DFT results

Task: estimate the DFT-r2SCAN result for the Cr-Pd-Bi compound CrPd<sub>12</sub>Bi<sub>3</sub> (space group No. 123).
Answer: volume 16.6 Å³ per atom

Task: estimate the r²SCAN+rVV10 result for Y6Rh2AsTe3 (space group C2/m).
Answer: mean Bader charge (Y) 1.72 e, mean Bader charge (Rh) -2.14 e, mean Bader charge (As) -1.89 e and mean Bader charge (Te) -1.38 e